DFT results

[r²SCAN+D3(BJ)] Mg2N4SiSn in I-42m, -3% uniaxial deformation along [100] (remark: without LO-TO splitting): highest phonon wavenumber at q = 0 (without LO–TO splitting) = 800 cm⁻¹
[TM] AlB2GaN4 in Cm, (100) plane strained biaxially by -0.8%: volume per atom = 8 A^3/atom
[DFT (LDA)] Sc2RhPd in P4/mmm: enthalpy of formation = -1.0 eV per atom
[PBEsol on HSE06 bands + spin-orbit coupling] ScAuO2 in R-3m, +2% biaxial strain in the (0001) plane: direction-averaged μe at room temperature = 125.3 cm2/V·s, average electron mobility in the strained plane at room temperature = 152.7 cm2/V·s, electron mobility μe normal to the strain plane at room temperature = 70.56 cm2/V·s, hole mobility at room temperature averaged over x, y and z = 58.52 cm2/V·s, in-plane averaged hole mobility μh (strained plane, T = 300 K) = 75.37 cm2/V·s, 300 K hole mobility in the direction normal to the strained plane = 24.80 cm2/V·s